DFT results

Crystal, Case, Functional, Remark, ΔE_ads relative to the clean surface (positive = weaker adsorption) [eV]
CH3CHI on Ru(0001) with 3.1 Me-amd nm⁻² preadsorbed, "1.59 nm² cell, Me-amd: N,N'-dimethylacetamidinate", rev-vdW-DF2, this method missed its lab check on clean surfaces; the clean surface's cell may differ in width, 0.74
adsorbed AlCl2 on Rh(111) with preadsorbed AlCl at 9.9 per nm², slab area 1.01 × 10⁻¹⁴ cm² per cell, rev-vdW-DF2, this method missed its lab check on clean surfaces; an adsorbed state may be short-lived; it binds differently on the clean surface, 1.52